First-principles data

## interstitial carbon near the 4H-SiC(1-100)/SiO2 interface, bonded to 1 C + 2 Si at q = +2 and to 4 Si at q = -2, 4H-SiC, 6.2 Å from interface 2
hybrid DFT (HSE06) results
remark: one site in one model; the defect moves or rebonds away from this site; its depth differs with its charge; this method missed its lab check
-1/-2 CTL referenced to the 4H-SiC VBM: 2.92 eV
E_CBM − ε(-1/-2) in 4H-SiC: 0.22 eV
E(-1/-2) − EV, with EV of amorphous SiO2: 5.40 eV
trap level (-1/-2) below EC of a-SiO2: 2.07 eV